First-principles data

crystal  case  method  remark  hop distance over the barrier [Å]  maximum host-atom displacement between the endpoints of the migration step [Å]  single-hop migration barrier from the shallower site (coarser settings) [eV]  single-hop migration barrier from the deeper site (coarser settings) [eV]
phosphorus-doped oxide (PSG) with 1 P per 8 Si (Si₃₂P₄O₇₄ cell)  one NO molecule, diffusion bottleneck of a single cell, in an Si9P1O10 ring, centered 2.04 Å from the closest atom of the guest-free glass, closest contact d(N–O) = 2.55 Å  r²SCAN+rVV10  the glass is a bond-switching model; the search can miss sites where the gas takes an electron or reacts  3.9  0.5  0.24  0.88
amorphous sp²-bonded BN  one Kr atom, at one cell's bottleneck, in a ring of 9 B and 9 N atoms, centred 2.07 Å from the nearest atom of the undisturbed glass, closest contact Kr to N 2.60 Å  r²SCAN+rVV10  the glass is a bond-switching model; bonds of the glass change  5.9  0.4  1.20  1.81
amorphous Al2O3  one Ar atom, at one cell's bottleneck, in a ring of 5 Al and 5 O atoms, centred 1.9 Å from the nearest atom of the undisturbed glass, closest contact Ar to Al 2.46 Å  r²SCAN+rVV10  a learned potential made the glass; bonds of the glass change  2.6  0.8  0.28  1.27
amorphous Si4O5N2  one Ne atom, at one cell's bottleneck, in a ring of 6 Si, 3 N and 3 O atoms, centred 2.05 Å from the nearest atom of the undisturbed glass, closest contact Ne to O 2.38 Å  r²SCAN+rVV10  a learned potential made the glass; the top is approximate, as no saddle converged  5.4  0.2  0.44  0.54